First-principles data

rMS-RPBEl gives SnVW2Te8 in P3m1 a magnetic moment per atom of 0.11 μ_B/atom.

DFT (PBEsol) gives CrLaO4 in I41/a (ferromagnetic (001) sheets with alternating magnetization) a magnetic moment per atom of 0.00 μ_B/atom.

DFT (r2SCAN) gives Pd4Pt3Fe4Mn in Pmmm (+3% shear, axes [100] and [010]) (remark: not the ground state) a magnetic moment per atom of 1.61 μ_B/atom.

HLE17 predicts that hexagonal Gd2O3 in P-3m1 has a magnetic moment per atom of 2.80 μ_B/atom.